Computed values

Within r²SCAN on r²SCAN+rVV10 geometries, the reaction Si-Si + NH3 → Si-NH2 + H-Si of one molecule with one Si-Si bond in hydrogenated amorphous silicon carbide (SiC:H) with 42% H (modelled as Si40C44H60) (at one 2.39 Å bond picked for a low transition state, with the attacked Si bonded to 2 C and 2 Si, and the leaving Si to 1 H, 2 C and 1 Si at angles of 98°, 116° and 116° to the bond) (remark: the same calculation in r2SCAN+rVV10 missed its lab check on reaction energies; the glass is a bond-switching model) is found to have a ΔE_rxn (vs. free molecule + empty glass, negative = favourable) of 0.15 eV.
the gas-phase ion-pair formation e⁻ + Mg(thd) → Mg⁺ + thd⁻ + e⁻ (thd: 2,2,6,6-tetramethyl-3,5-heptanedionato) was studied in ωB97M-V//ωB97X-D3(BJ) (remark: not checked against measurements), where its thermochemical onset at 0 K equals 8.05 eV.
An O atom (bonded to 1 Ga and 2 Zn; 3.85 Å from the defect) at an O vacancy (charge +2; the missing O was bonded to 1 Ga and 2 Zn; nearest metals Ga at 2.5 Å, Zn at 2.8 Å, Zn at 2.9 Å, In at 3.0 Å and Ga at 3.7 Å) in reduced-density amorphous InGaZnO₄ (ρ = 4.75 g cm⁻³) was studied in HSE06 on r²SCAN geometries (remark: such values missed their lab check; a learned potential made the glass), where its ¹⁷O quadrupole coupling constant (C_Q) equals 4.62 MHz.
The ligand transfer F* + GeCl4 → Cl* + GeFCl3, which hands Cl to a top Al atom (originally bonded to 5 F) on α-AlF₃(01-12) at the pentacoordinated surface site (A = 1.92 nm² per surface cell) was studied in rev-vdW-DF2//r²SCAN+rVV10 (remark: not checked against measurements), where its adsorption energy before reaction (negative if bound) equals -0.54 eV and its reaction energy before product desorption, relative to the separated reactants equals -0.10 eV.
Ta in Im-3m (in shear on (112) along [-1-11], other stresses relaxed) was studied in RPBE (remark: not checked against measurements; in r2SCAN an instability sets in before the peak), where its γ_eng at τ_peak equals 19.1 %.
SiH₃F(ads) on Mo₅Si₃(110) with Si termination was studied in RPBE//rev-vdW-DF2 (remark: the same calculation in rev-vdW-DF2 missed its lab check), where its adsorption energy (negative values indicate binding) equals -0.63 eV and its formation energy taking HF(g), SiH₄(g) and H₂(g) as reference states equals -1.61 eV.
Within HSE06-D3(BJ)//r²SCAN+rVV10, the reaction HfI2* + F* + SiI4(g) → HfI3* + SiFI3(g) at a top Hf atom (originally bonded to 5 F and 1 O) on amorphous HfO₂ (6.7 F nm⁻²) (A = 1.19 nm² per surface cell) (remark: not checked against measurements; a state may be metastable; one patch of a glass that a learned potential made; the surface is metastable, as it has a lower form) is found to have an energy change on ligand uptake of -0.21 eV.
The reaction Ge2H6(g) + Cl* → GeH3* + GeH3Cl(g) (exchange with a surface group; the two bonds swap partners) at a surface Si atom that is rebonded to a step on Cl-terminated Si(001)-(2×1) with rebonded SB steps (lateral cell area of 4.73 nm²) was studied in HSE06-D3(BJ)//r²SCAN+rVV10 with a ωB97M-V cluster correction (remark: not checked against measurements; other bonds change too; the product isn't quite the equation's), where its ΔE_rxn from the separated reactants to the separated products equals 1.32 eV, its reaction energy ΔE, separated reactants → adsorbed products (before desorption) equals 1.01 eV and its desorption energy of the gaseous product equals 0.31 eV.